{"compound": "A-type La2O3", "system": "Zr(La), charge 0, spin 1/2, about Cs symmetry, nucleus: La with 7 O at 2.37 to 2.78 Å, 3.53 Å from the atom with the most spin, mean of 2 alike", "method": "DD-PBE0 on HSE06 geometries", "remark": "hardly checked against measurements for such a metal; this charge is never the stable one; the isotropic part lacks core polarization", "isotropic ¹³⁹La hyperfine coupling a [MHz]": -10.2, "axial ¹³⁹La hyperfine coupling b (A∥ = a + 2b) [MHz]": 0.99}